{"compound": "Hf₂Ir₅Ge", "space_group": "Pbam, #55", "method": "r2SCAN meta-GGA", "unscreened Drude plasma frequency ħω_p [eV]": 2.47, "minimum Drude plasma frequency over polarization directions [eV]": 1.87, "lowest plasmon energy ħω_pl [eV]": 15.53, "absorptance averaged over the solar spectrum in the opaque limit [%]": 47, "visible light transmittance of a 10 nm film [%]": 17, "hyperbolic bandwidth [eV]": 0.00}
{"compound": "HfNi₅P₄", "space_group": "Immm, #71", "method": "r2SCAN meta-GGA", "unscreened Drude plasma frequency ħω_p [eV]": 3.93, "minimum Drude plasma frequency over polarization directions [eV]": 2.80, "lowest plasmon energy ħω_pl [eV]": 20.07, "absorptance averaged over the solar spectrum in the opaque limit [%]": 45, "visible light transmittance of a 10 nm film [%]": 28, "hyperbolic bandwidth [eV]": 0.00}
{"compound": "LaY₄S₅", "space_group": "Immm, #71", "method": "r2SCAN meta-GGA", "unscreened Drude plasma frequency ħω_p [eV]": 6.11, "minimum Drude plasma frequency over polarization directions [eV]": 5.94, "lowest plasmon energy ħω_pl [eV]": 2.97, "width Δ(ħω) of the transparency band above the plasmon [eV]": 0.00, "plasmonic quality factor −ε1/ε2 at 633 nm": 3.0, "absorptance averaged over the solar spectrum in the opaque limit [%]": 25}
{"compound": "Y₃Mg₂Cu₇", "space_group": "R-3m, #166", "method": "r2SCAN meta-GGA", "unscreened Drude plasma frequency ħω_p [eV]": 4.27, "lowest plasmon energy ħω_pl [eV]": 12.40, "plasmonic quality factor −ε1/ε2 at 633 nm": 0.85, "absorptance averaged over the solar spectrum in the opaque limit [%]": 32, "visible light transmittance of a 10 nm film [%]": 38, "hyperbolic bandwidth [eV]": 0.00}
{"compound": "Ti₃C₂ MXene", "space_group": "P6₃/mmc, #194", "method": "r2SCAN meta-GGA", "unscreened Drude plasma frequency ħω_p [eV]": 2.81, "minimum Drude plasma frequency over polarization directions [eV]": 2.05, "lowest plasmon energy ħω_pl [eV]": 12.53, "absorptance averaged over the solar spectrum in the opaque limit [%]": 49, "visible light transmittance of a 10 nm film [%]": 29, "hyperbolic bandwidth [eV]": 0.00}
{"compound": "Y3IrPdAl2Sn2", "space_group": "Amm2", "method": "r2SCAN meta-GGA", "unscreened Drude plasma frequency ħω_p [eV]": 3.06, "minimum Drude plasma frequency over polarization directions [eV]": 2.74, "lowest plasmon energy ħω_pl [eV]": 14.33, "absorptance averaged over the solar spectrum in the opaque limit [%]": 50, "visible light transmittance of a 10 nm film [%]": 26, "hyperbolic bandwidth [eV]": 0.00}
{"compound": "MoRh₂Cu", "space_group": "Pmmn, #59", "method": "r2SCAN meta-GGA", "unscreened Drude plasma frequency ħω_p [eV]": 4.31, "minimum Drude plasma frequency over polarization directions [eV]": 3.23, "lowest plasmon energy ħω_pl [eV]": 9.51, "absorptance averaged over the solar spectrum in the opaque limit [%]": 36, "visible light transmittance of a 10 nm film [%]": 10, "hyperbolic bandwidth [eV]": 0.00}
{"compound": "Ca₂PtGe", "space_group": "Amm2, #38", "method": "r2SCAN meta-GGA", "unscreened Drude plasma frequency ħω_p [eV]": 3.68, "minimum Drude plasma frequency over polarization directions [eV]": 1.99, "lowest plasmon energy ħω_pl [eV]": 12.11, "absorptance averaged over the solar spectrum in the opaque limit [%]": 54, "visible light transmittance of a 10 nm film [%]": 40, "hyperbolic bandwidth [eV]": 0.13}